Li on Zn's site in InGaZnO4 (space group P2/m) (Ga and Zn ordered in rows, charge +1, spin 1, about C1 symmetry, nucleus: In with 6 O at 2.15 to 2.26 Å, 3.09 Å from the atom with the most spin) was studied in PBEsol on HSE06 geometries, where its quadrupole coupling eQVzz/h of ¹¹⁵In equals 195 MHz and its net spin on the atom (in its Voronoi cell) equals -0.002 electrons.
the reaction H2O + SiF(OH)2(OSiH3) → SiH3(OH) + SiF(OH)3 in aqueous solution (undissociated molecules at 1 mol/L in pure water, no explicit solvent) was studied in ωB97M-V/C-PCM//B3LYP-D4 (remark: checked against only a few measurements), where its Gibbs energy of reaction at 25 °C equals 4.3 kJ/mol.
Within HSE06, the oxygen vacancy adjacent to a nitrogen substitutional on oxygen in baddeleyite-type HfO2 (charge 0, spin 1/2, on the O site with 4 Hf at a mean 2.20 Å and the O site with 3 Hf at a mean 2.08 Å, about C1 symmetry, nucleus: Hf with 5 O at 2.07 to 2.17 Å and 1 N at 2.12 Å, 4.1 Å from the atom with the most spin) is found to have a net spin on the atom (in its Voronoi cell) of 0.171 electrons, a net s spin on the atom (in its PAW sphere) of 0.002 electrons, a net p spin on the atom (in its PAW sphere) of 0.004 electrons and a net d spin on the atom (in its PAW sphere) of 0.063 electrons.
an extra Y atom in amorphous Si4O5N2 (charge +1, mean over cells' lowest sites) was studied in r2SCAN (remark: this method missed its lab check; a learned potential made the glass), where its distance from Y to its nearest atom equals 2.04 Å.
A tantalum substitutional on aluminum in ordered Ga0.125Al0.875N (space group Cm) (an ordered alloy, on the 4b site with 4 N neighbours at a mean 1.89 Å) was studied in r²SCAN with HSE06 band edges (remark: a charge may not be stable), where its lowest stable charge equals -1 e.
Within PBEsol on rescaled r²SCAN geometries, an oxygen interstitial defect in Ni2Si (space group Pnma) (most stable site, O next to 2 Si and 4 Ni, O taken from O2 gas) (remark: not checked against measurements) is found to have a solution energy (without zero-point energy) of 0.09 eV and a solution energy (with zero-point energy from r2SCAN) of 0.11 eV.
RhBi2 (space group P2_1/c) (r2SCAN structure, axes b < a < c) was studied in r²SCAN + spin-orbit coupling (remark: its Fermi surface is small, so slight doping could change this greatly), where its mean Fermi velocity equals 3.26 ×10⁵ m/s.
Within LDA, Ruddlesden-Popper Sr5Ti4O13 ((001) film at -0.5% biaxial strain, space group Ccce) (remark: not checked against measurements) is found to have a strain energy relative to the stress-free cell of 13.2 meV per formula unit and a mean in-plane stress (positive if tensile) of -1.7 GPa.
Within PBE0-D3(BJ)//ωB97X-D3(BJ), e + SbCl3(PH3) → Cl + SbCl2(PH3)+ + 2e (dissociative ionization, gas phase) (remark: not checked against measurements) is found to have a thermochemical threshold energy at 0 K of 10.12 eV.
the reaction C2H5* + O* → C2H4* + OH* on Mo(321) was studied in harmonic transition-state theory on RPBE//rev-vdW-DF2, where its log10 of the forward rate constant in s⁻¹ (200 °C, per site at unit coverages) equals -2.9, its log10 of the forward rate constant in s⁻¹ (300 °C, per site at unit coverages) equals -0.1, its log10 of the forward rate constant in s⁻¹ (400 °C, per site at unit coverages) equals 1.8 and its log10 of the backward rate constant in s⁻¹ (300 °C, per site at unit coverages) equals 5.9.
The reaction RuO4 → RuO4* (between the inhibitors) at a full inhibitor layer of butanoic acid (bound by nPrCOOH → C4H7O2* + ½ H2; 6.1 per nm²), less one molecule per cell, on bare Cu(111) surface (1.48 nm² cell, gas at 10 Pa) was studied in transition-state theory on optB88-vdW//r²SCAN+rVV10 (remark: not checked against measurements; from a constrained structure, not a true saddle; the adsorbed precursor is ionized, so this holds only at about one per cell; the inhibitors move aside, over an unknown barrier; the top may be a constrained point on the way into the layer; with estimated vibrations), where its Arrhenius activation energy of the reaction from the adsorbed state (250 °C) equals 0.29 eV and its log10 of the rate constant of the reaction from the adsorbed state in s⁻¹ (250 °C) equals 9.2.
Within r²SCAN molecular dynamics, one impact of a neutral 14.3 eV Xe atom on bare Pt(111) surface (incident at 45° from the normal, on a line that passes 1.71 Å from Pt at the top and 0.47 Å from Pt at the top, slab at 0 K, depths below the host's highest atom, negative above it) (remark: one trajectory, not a mean) is found to have a distance from the projectile to its nearest atom (at 245.1 fs) of 4.74 Å.